1. MnZnF4 (C2/c): PBEsol+DMFT max. long-lived d moment (PM state) 4.925 μ_B, highest instantaneous on-site magnetic moment of the d electrons 4.933 μ_B
2. LuCoGa5 (P4/mmm): PBEsol+DMFT max. long-lived d moment (PM state) 0.064 μ_B, highest instantaneous on-site magnetic moment of the d electrons 1.350 μ_B, quasiparticle mass enhancement 1.101
3. Ti2Nb2CrN5 (R-3m), ordered R-3m structure with 29% unlike-atom pairs: PBEsol+DMFT max. long-lived d moment (PM state) 2.005 μ_B, highest instantaneous on-site magnetic moment of the d electrons 2.504 μ_B
4. ReNiSn (P-43m), at a pressure of 10 GPa: PBEsol+DMFT max. long-lived d moment (PM state) 0.062 μ_B, highest instantaneous on-site magnetic moment of the d electrons 1.016 μ_B, quasiparticle mass enhancement 1.071
5. TiCoCu (I4mm), +1.6% equibiaxial strain in (001): PBEsol+DMFT max. long-lived d moment (PM state) 0.390 μ_B, highest instantaneous on-site magnetic moment of the d electrons 1.619 μ_B, quasiparticle mass enhancement 1.513
6. MoTe2 (P63mc): PBEsol+DMFT max. long-lived d moment (PM state) 0.126 μ_B, highest instantaneous on-site magnetic moment of the d electrons 1.834 μ_B, quasiparticle mass enhancement 1.153
7. SrV2MoO8 (C2/m): PBEsol+DMFT max. long-lived d moment (PM state) 1.454 μ_B, highest instantaneous on-site magnetic moment of the d electrons 1.985 μ_B
8. CoB (P-6m2): PBEsol+DMFT max. long-lived d moment (PM state) 0.102 μ_B, highest instantaneous on-site magnetic moment of the d electrons 1.405 μ_B, quasiparticle mass enhancement 1.288
9. CuZrF6 (P-3): PBEsol+DMFT max. long-lived d moment (PM state) 0.967 μ_B, highest instantaneous on-site magnetic moment of the d electrons 0.984 μ_B
10. PtCuF4 (Immm): PBEsol+DMFT max. long-lived d moment (PM state) 0.960 μ_B, highest instantaneous on-site magnetic moment of the d electrons 0.994 μ_B
11. hexagonal Mn5Ge3 (P63/mcm), (0001) biaxial strain, ε∥ = +2.4%, ε⊥ = 0: PBEsol+DMFT max. long-lived d moment (PM state) 3.039 μ_B, highest instantaneous on-site magnetic moment of the d electrons 3.314 μ_B
12. Ti5TaSb2 (P-4m2), [001] axis strained uniaxially by -2%: PBEsol+DMFT max. long-lived d moment (PM state) 0.321 μ_B, highest instantaneous on-site magnetic moment of the d electrons 1.687 μ_B, quasiparticle mass enhancement 1.259
13. Rb2VI5Br (I4mm): PBEsol+DMFT max. long-lived d moment (PM state) 1.292 μ_B, highest instantaneous on-site magnetic moment of the d electrons 1.911 μ_B, quasiparticle mass enhancement 3.305
14. MnAg2 (C2/m), +1% equibiaxial strain in (010): PBEsol+DMFT max. long-lived d moment (PM state) 3.792 μ_B, highest instantaneous on-site magnetic moment of the d electrons 3.872 μ_B
15. MnCoN2 (I-42d): PBEsol+DMFT max. long-lived d moment (PM state) 0.663 μ_B, highest instantaneous on-site magnetic moment of the d electrons 2.058 μ_B, quasiparticle mass enhancement 1.686
16. Ti2CrZn (P4/mmm): PBEsol+DMFT max. long-lived d moment (PM state) 0.336 μ_B, highest instantaneous on-site magnetic moment of the d electrons 1.964 μ_B, quasiparticle mass enhancement 1.232
17. MnCo4Pt (P2/m): PBEsol+DMFT max. long-lived d moment (PM state) 3.548 μ_B, highest instantaneous on-site magnetic moment of the d electrons 3.713 μ_B
18. Fe5Mn3 (I4/mmm): PBEsol+DMFT max. long-lived d moment (PM state) 1.970 μ_B, highest instantaneous on-site magnetic moment of the d electrons 2.690 μ_B
19. LaCo2SiN (Cmcm): PBEsol+DMFT max. long-lived d moment (PM state) 0.316 μ_B, highest instantaneous on-site magnetic moment of the d electrons 1.471 μ_B, quasiparticle mass enhancement 1.499
20. B2 RhAl (Pm-3m), -2% equibiaxial strain in (110): PBEsol+DMFT max. long-lived d moment (PM state) 0.063 μ_B, highest instantaneous on-site magnetic moment of the d electrons 1.113 μ_B, quasiparticle mass enhancement 1.066
21. Ba3CoNb2O9 (P-3m1), +6.75% shear, axes [0001] and [11-20]: PBEsol+DMFT max. long-lived d moment (PM state) 2.836 μ_B, highest instantaneous on-site magnetic moment of the d electrons 2.874 μ_B
22. Cr4AuGeC2 (P-6m2): PBEsol+DMFT max. long-lived d moment (PM state) 0.503 μ_B, highest instantaneous on-site magnetic moment of the d electrons 2.006 μ_B, quasiparticle mass enhancement 1.385
23. Co2AgCu2In (P3m1): PBEsol+DMFT max. long-lived d moment (PM state) 0.747 μ_B, highest instantaneous on-site magnetic moment of the d electrons 1.534 μ_B, quasiparticle mass enhancement 2.397
24. Ti6In2C (Fm-3m): PBEsol+DMFT max. long-lived d moment (PM state) 0.334 μ_B, highest instantaneous on-site magnetic moment of the d electrons 1.651 μ_B, quasiparticle mass enhancement 1.301
25. La3Ni2N6 (I4/mmm): PBEsol+DMFT max. long-lived d moment (PM state) 0.000 μ_B, highest instantaneous on-site magnetic moment of the d electrons 1.106 μ_B, quasiparticle mass enhancement 1.036
26. CaNiO (P42/mmc): PBEsol+DMFT max. long-lived d moment (PM state) 0.014 μ_B, highest instantaneous on-site magnetic moment of the d electrons 0.846 μ_B
27. RhSeSO8 (Cm): PBEsol+DMFT max. long-lived d moment (PM state) 0.841 μ_B, highest instantaneous on-site magnetic moment of the d electrons 1.429 μ_B
28. Mn2MoN (R-3m): PBEsol+DMFT (remark: not the ground state) max. long-lived d moment (PM state) 1.720 μ_B, highest instantaneous on-site magnetic moment of the d electrons 2.541 μ_B, quasiparticle mass enhancement 4.157
29. BaMoAsO6 (P312): PBEsol+DMFT max. long-lived d moment (PM state) 0.780 μ_B, highest instantaneous on-site magnetic moment of the d electrons 1.634 μ_B
30. beta-Cr2N (P-31m), -2.4% uniaxial strain along [0001], other dimensions held: PBEsol+DMFT max. long-lived d moment (PM state) 0.423 μ_B, highest instantaneous on-site magnetic moment of the d electrons 2.042 μ_B, quasiparticle mass enhancement 1.504
31. FeCo2Ge (P4/mmm), -0.8% equibiaxial strain in (001): PBEsol+DMFT max. long-lived d moment (PM state) 2.439 μ_B, highest instantaneous on-site magnetic moment of the d electrons 2.666 μ_B
32. FeSe (P63/mmc): PBEsol+DMFT max. long-lived d moment (PM state) 1.557 μ_B, highest instantaneous on-site magnetic moment of the d electrons 2.230 μ_B, quasiparticle mass enhancement 3.241